Calculated properties

r2SCAN run on (1 3 -3)-oriented Mg2ZnTe3 surface in Cc finished: surface energy = 0.36 J/m²
r2SCAN+rVV10 run on (2 1 1)-oriented NaInS2 surface in I-42d finished: surface energy = 0.64 J/m²
r2SCAN+rVV10 run on (10-12)-oriented Hf5Sn3 surface in P63/mcm finished: surface energy = 1.85 J/m²
r2SCAN run on (1 1 0)-oriented Al4SbP3 surface in P-43m finished: surface energy = 0.83 J/m²